First-principles data

monoclinic Zr4AsSe5 (space group #12) (+2.4% (001) biaxial strain) was studied in r²SCAN+SOC, where its DOS near E_F (about ±0.2 eV) equals 0.414 states/eV per atom.

TiFe2In (space group P4/mmm) was studied in DFT (LDA), where its DOS near E_F (about ±0.2 eV) equals 1.004 states/eV per atom, its average v_F equals 1.693 10⁵ m/s, its degree of spin polarisation around E_F equals -73.43 %, its maximum site-projected spin moment equals 0.636 Bohr magnetons, its MAE (positive for easy axis) equals -0.012 meV/atom and its K_u equals -0.142 MJ/m³.

Within rev-vdW-DF2, monoclinic NbPt2S3Se3 (space group #8) is found to have a cell volume per atom of 20 Å³ per atom.

Within DFT-PBEsol, orthorhombic Co6HfTaTiSi6 (space group #42) (under 15 GPa pressure) is found to have a DOS near E_F (about ±0.4 eV) of 0.496 states/eV per atom.

Hf4MoSi3 (space group I4/mcm) (+1.6% biaxial strain in the (110) plane, other dimensions held) was studied in DFT-r2SCAN, where its DOS near E_F (about ±0.4 eV) equals 0.499 states/eV per atom and its mean in-plane normal stress in the tension-positive convention equals 6.080 GPa.

rhombohedral FeBr3 (space group #148) (under 2 GPa pressure) was studied in HISS, where its magnetization M equals 0.0 μB per atom.

monoclinic Rb2LaYO4 (space group #10) was studied in SevenNet-0+D3(BJ) (machine-learned potential), where its enthalpy of formation equals -2.8 eV/atom.

tetragonal BaMgTe2 (space group #123) was studied in DFT-r2SCAN, where its crystallographic density D_x equals 4.710 g/cm^3, its mean nearest-neighbour distance equals 3.323 Å, its unit cell dimension a equals 4.702 Å, its lattice parameter c equals 6.646 Å and its average nearest-neighbor distance at the 6-coordinate Mg site equals 3.324 Å.